{"formula": "WS2 on Mo0.5W0.5S2", "xc": "HSE06 with r²SCAN's spin-orbit shift", "calculated bandgap of Mo0.5W0.5S2 [eV]": 2.05, "calculated bandgap of WS2 [eV]": 2.04}
{"formula": "bilayer with GaSe on top of SnS", "xc": "HSE06 with r²SCAN's spin-orbit shift", "calculated bandgap of SnS [eV]": 2.13, "calculated bandgap of GaSe [eV]": 2.98}
{"formula": "bilayer with GaS on top of MoSTe", "xc": "HSE06 with r²SCAN's spin-orbit shift", "calculated bandgap of MoSTe [eV]": 1.49, "calculated bandgap of GaS [eV]": 3.30}
{"formula": "AlOCl on BiTeCl", "xc": "HSE06 with r²SCAN's spin-orbit shift", "calculated bandgap of BiTeCl [eV]": 1.54, "calculated bandgap of AlOCl [eV]": 7.51}
{"formula": "bilayer with YOI on top of In2Se3-oct", "xc": "HSE06 with r²SCAN's spin-orbit shift", "calculated bandgap of In2Se3-oct [eV]": 1.50, "calculated bandgap of YOI [eV]": 4.44}
{"formula": "bilayer with HgI2 on top of BiTeI", "xc": "HSE06 with r²SCAN's spin-orbit shift", "calculated bandgap of BiTeI [eV]": 1.17, "calculated bandgap of HgI2 [eV]": 2.56}
{"formula": "bilayer with MoSe2 on top of ZrSSe", "xc": "HSE06 with r²SCAN's spin-orbit shift", "calculated bandgap of ZrSSe [eV]": 1.38, "calculated bandgap of MoSe2 [eV]": 1.79}
{"formula": "MgI2 on BiOI", "xc": "HSE06 with r²SCAN's spin-orbit shift", "calculated bandgap of BiOI [eV]": 2.01, "calculated bandgap of MgI2 [eV]": 4.25}
{"formula": "Ca(OH)2 on Mo0.75W0.25S2", "xc": "HSE06 with r²SCAN's spin-orbit shift", "calculated bandgap of Mo0.75W0.25S2 [eV]": 2.06, "calculated bandgap of Ca(OH)2 [eV]": 5.13}
{"formula": "bilayer with Mo0.5W0.5S2 on top of BiTeI", "xc": "HSE06 with r²SCAN's spin-orbit shift", "calculated bandgap of BiTeI [eV]": 1.17, "calculated bandgap of Mo0.5W0.5S2 [eV]": 2.05}
{"formula": "bilayer with GeSe on top of phosphorene", "xc": "HSE06 with r²SCAN's spin-orbit shift", "calculated bandgap of phosphorene [eV]": 1.55, "calculated bandgap of GeSe [eV]": 1.82}
{"formula": "PtSSe on Mo0.5W0.5S2", "xc": "HSE06 with r²SCAN's spin-orbit shift", "calculated bandgap of Mo0.5W0.5S2 [eV]": 2.05, "calculated bandgap of PtSSe [eV]": 2.11}